Simulation summary

A substitutional fluorine impurity at the arsenic site (F_As) in GaAs (net charge +1, electron spin 1/2, roughly Cs local symmetry) was studied in r2SCAN on HSE06 geometries (remark: this charge is never the stable one), where its total arsenic spin population equals 0.29 electrons, its total fluorine spin population equals 0.08 electrons and its total gallium spin population equals 0.64 electrons.

An arsenic–arsenic defect pair (As_Si–As_Si) in low quartz (SiO2) (charge state +1, total spin 1/2, approximate point group C1) was studied in HSE (remark: this charge is never the stable one), where its total arsenic spin population equals 0.38 electrons, its total oxygen spin population equals 0.61 electrons and its total silicon spin population equals 0.01 electrons.